Computed values

Cu7PdP8N16 (I-4) by B3LYP => maximum local magnetic moment 0.64 Bohr magnetons, saturation magnetic polarisation Js 0.00 T, energy of the lowest non-ferromagnetic order relative to the ferromagnetic state -2 meV per magnetic atom
rhombohedral AlBa2Cu2 (R-3m, no. 166) by r²SCAN (remark: the magnetic order is undecided) => maximum local magnetic moment 0.02 Bohr magnetons, saturation magnetic polarisation Js 0.02 T, absolute spin polarisation at the Fermi level 5 %
tetragonal HfNiRh2 (P4/mmm, no. 123) by r²SCAN => maximum local magnetic moment 0.64 Bohr magnetons, saturation magnetic polarisation Js 0.20 T, absolute spin polarisation at the Fermi level 1 %, energy of the lowest non-ferromagnetic order relative to the ferromagnetic state 19 meV per magnetic atom
monoclinic Al24Ga7MnN32 (Cm, no. 8) by r²SCAN (remark: the magnetic order is undecided) => maximum local magnetic moment 3.15 Bohr magnetons, saturation magnetic polarisation Js 0.07 T, energy of the lowest non-ferromagnetic order relative to the ferromagnetic state 0.0 meV per magnetic atom
triclinic Al7CrO24Y8 (P-1, no. 2) by r2SCAN0 (remark: the magnetic order is undecided) => maximum local magnetic moment 2.41 Bohr magnetons, saturation magnetic polarisation Js 0.09 T, energy of the lowest non-ferromagnetic order relative to the ferromagnetic state 0.0 meV per magnetic atom
MnGaGe (P4/nmm) by r2SCAN+rVV10 => maximum local magnetic moment 3.19 Bohr magnetons, saturation magnetic polarisation Js 0.00 T, absolute spin polarisation at the Fermi level 0.00 %, energy of the lowest non-ferromagnetic order relative to the ferromagnetic state -15 meV per magnetic atom [lab value: ordered moment 1.66 μB (Cu2Sb type, for Mn, M(I) site), saturation magnetisation 0.417 T (293 K)]
Hf4CoAg (F-43m) by r²SCAN (remark: the magnetic order is undecided) => maximum local magnetic moment 0.08 Bohr magnetons, saturation magnetic polarisation Js 0.02 T, absolute spin polarisation at the Fermi level 24 %, energy of the lowest non-ferromagnetic order relative to the ferromagnetic state 1 meV per magnetic atom
tetragonal Ce4Li3O4S4 (I-42m, no. 121) by r²SCAN (remark: the magnetic order is undecided) => maximum local magnetic moment 0.72 Bohr magnetons, saturation magnetic polarisation Js 0.00 T